Simulation summary

Zn<sub>2</sub>SnO<sub>4</sub> (P<sub>4122</sub>):Ce_Zn 12.5%, 3.1×10²¹ cm⁻³, neutral dopant in a periodic supercell, site coordinated by 4 O, undoped r2SCAN lattice parameters, without SOC by HSE06 on r²SCAN geometries (remark: this method missed its lab check) => Burstein–Moss shift ΔE<sub>BM</sub> (undoped host, rigid bands, same electron concentration) 1.940 eV, optical effective mass m*<sub>opt</sub> from rigidly filling the undoped host's conduction band with as many electrons 0.567 m₀, bare plasma energy for the same number of electrons in the rigid bands of the undoped host 2.74 eV
ZnTe:P (F-43m, N_P = 2.8×10²⁰ cm⁻³, 1.56% of Te sites), neutral dopants in a periodic supercell, lattice constants fixed at the undoped r2SCAN+rVV10 values, without SOC by LAK on r²SCAN geometries (remark: the same calculation in HSE06 missed its lab check) => ΔE<sub>BM</sub> (pristine host, rigid-band model, equal hole density) 0.192 eV, optical effective mass of the undoped host at the same hole concentration in the rigid-band approximation 0.517 m₀, unscreened ħω_p (undoped host, rigid bands, same hole concentration) 0.861 eV